{"formula": "6H-ZnSe", "sg": "P63mc", "case": "uniaxial strain ε = -1.5% along [1-100]", "xc": "Stillinger-Weber (force field)", "E_strain [meV/atom]": 1.149, "uniaxial stress (tension positive) [GPa]": -1.072}
{"formula": "monoclinic In2PAs", "sg": "Cm", "case": "under biaxial strain of +0.8% in the (001) plane", "xc": "LDA", "E_strain [meV/atom]": 1.321, "average in-plane stress (tensile positive) [GPa]": 1.016}
{"formula": "monoclinic Co2GeSi", "sg": "P21", "case": "uniaxial strain ε = +0.75% along [100]", "xc": "r²SCAN", "E_strain [meV/atom]": 0.476, "uniaxial stress (tension positive) [GPa]": 1.821}
{"formula": "cubic In2Cu", "sg": "Fm-3m", "case": "uniaxial strain ε = -0.8% along [001]", "xc": "PET-OMat-S (machine-learned potential)", "E_strain [meV/atom]": 0.235, "uniaxial stress (tension positive) [GPa]": -0.457}
{"formula": "rhombohedral InGaAsSb", "sg": "R3m", "case": "under biaxial strain of -4.5% in the (0001) plane, other dimensions fixed", "xc": "PET-MAD-S 1.6 (machine-learned potential)", "E_strain [meV/atom]": 44.60, "average in-plane stress (tensile positive) [GPa]": -6.081}
{"formula": "w-BN", "sg": "P63mc", "case": "+1.5% biaxial strain in the (0001) plane, other dimensions held", "xc": "GGA-PBEsol", "E_strain [meV/atom]": 8.581, "average in-plane stress (tensile positive) [GPa]": 15.22}
{"formula": "tetragonal LaYAl2O6", "sg": "I-42m", "case": "uniaxial [100] strain of -3.6%, laterally clamped", "xc": "PET-MAD-S 1.6 (machine-learned potential)", "E_strain [meV/atom]": 16.98, "uniaxial stress (tension positive) [GPa]": -15.08}
{"formula": "tetragonal Tl4PbTe3", "sg": "I4/mcm", "case": "under biaxial strain of +0.75% in the (001) plane", "xc": "GGA-PBEsol", "E_strain [meV/atom]": 0.430, "average in-plane stress (tensile positive) [GPa]": 0.471}
{"formula": "CrTi6C4Al", "sg": "P-6m2", "case": "-0.5% biaxial strain in the (0001) plane", "xc": "MACE-MPA-0 (machine-learned potential)", "E_strain [meV/atom]": 0.804, "average in-plane stress (tensile positive) [GPa]": -2.066}
{"formula": "WMoS2Se2", "case": "sheet, biaxial strain ε_∥ = +2.25%", "xc": "PET-OMat-S (machine-learned potential)", "E_strain [meV/atom]": 13.04, "average in-plane stress σ_2D (+ tensile, − compressive) [N/m]": 2.958}
{"formula": "tetragonal TiRuIrAl", "sg": "P4mm", "case": "uniaxial strain ε = +1.5% along [001]", "xc": "r²SCAN", "E_strain [meV/atom]": 3.236, "uniaxial stress (tension positive) [GPa]": 5.119}
{"formula": "NiAs-type PtSn", "sg": "P63/mmc", "case": "uniaxial strain ε = -1.5% along [0001]", "xc": "PET-MAD-S 1.6 (machine-learned potential)", "E_strain [meV/atom]": 4.024, "uniaxial stress (tension positive) [GPa]": -4.269}
{"formula": "rhombohedral Ge9Si5", "sg": "R3m", "case": "under biaxial strain of -0.8% in the (0001) plane", "xc": "GFN1-xTB (tight binding)", "E_strain [meV/atom]": 1.446, "average in-plane stress (tensile positive) [GPa]": -1.246}
{"formula": "monoclinic Na4AuBiS4", "sg": "C2/m", "case": "uniaxial strain ε = -1.2% along [010]", "xc": "PET-MAD-S 1.6 (machine-learned potential)", "E_strain [meV/atom]": 0.798, "uniaxial stress (tension positive) [GPa]": -0.884}
{"formula": "monoclinic In3GaP4", "sg": "Cm", "case": "uniaxial strain ε = -0.5% along [001]", "xc": "r²SCAN", "E_strain [meV/atom]": 0.220, "uniaxial stress (tension positive) [GPa]": -0.528}
{"formula": "monoclinic Ge4SSe7", "sg": "C2", "case": "under biaxial strain of +1.5% in the (010) plane", "xc": "r²SCAN", "E_strain [meV/atom]": 2.030, "average in-plane stress (tensile positive) [GPa]": 0.757}
{"formula": "rhombohedral Na2HfMoO6", "sg": "R3", "case": "uniaxial [1-100] strain of +1.5%, laterally clamped", "xc": "GGA-PBEsol", "E_strain [meV/atom]": 1.667, "uniaxial stress (tension positive) [GPa]": 3.312}
{"formula": "tetragonal Fe8Co7Ni", "sg": "P4/mmm", "case": "under biaxial strain of +1% in the (001) plane", "xc": "EAM (force field)", "E_strain [meV/atom]": 0.869, "average in-plane stress (tensile positive) [GPa]": 1.243}
{"formula": "orthorhombic CdMg2ZnO4", "sg": "Amm2", "case": "under biaxial strain of +2.4% in the (001) plane", "xc": "GGA-PBEsol", "E_strain [meV/atom]": 7.868, "average in-plane stress (tensile positive) [GPa]": 3.955}
{"formula": "Ga-jadeite (NaGaSi2O6)", "case": "uniaxial strain ε = +2.25% along [010]", "xc": "PET-OMat-S+D3(BJ) (machine-learned potential)", "E_strain [meV/atom]": 2.629, "uniaxial stress (tension positive) [GPa]": 3.510}
{"formula": "PbSrTi2O6", "sg": "Fm-3m", "case": "+2% uniaxial strain along [001], other dimensions held", "xc": "r²SCAN", "E_strain [meV/atom]": 4.335, "uniaxial stress (tension positive) [GPa]": 5.995}
{"formula": "BiSBr", "case": "sheet, biaxial strain ε_∥ = -0.75%", "xc": "GGA-PBEsol", "E_strain [meV/atom]": 1.006, "average in-plane stress σ_2D (+ tensile, − compressive) [N/m]": -0.476}
{"formula": "monoclinic Zr2N2O", "sg": "P21/m", "case": "under biaxial strain of +1.5% in the (001) plane", "xc": "GGA-PBE", "E_strain [meV/atom]": 6.964, "average in-plane stress (tensile positive) [GPa]": 5.673}
{"formula": "monoclinic In7GaTe4Se4", "sg": "Pm", "case": "uniaxial [100] strain of +2%, laterally clamped", "xc": "rev-vdW-DF2", "E_strain [meV/atom]": 2.102, "uniaxial stress (tension positive) [GPa]": 1.058}